Simulation summary

Compound & Theory & Remark & ion-clamped dielectric constant of the film's bulk crystal perpendicular to the film plane \\
\hline
Pn-3m SiC2N4(110), distorted by relaxation, on monolayer HfSe2 & r²SCAN+rVV10 & this method missed its lab check & 2.49 \\
Pn-3m SiC2N4(100), distorted by relaxation, on phosphorene & r²SCAN+rVV10 & this method missed its lab check & 2.49 \\
P4mm BaTiO3(100), distorted by relaxation, on P63/mmc Ti(10-11) & r²SCAN+rVV10 & this method missed its lab check & 5.81 \\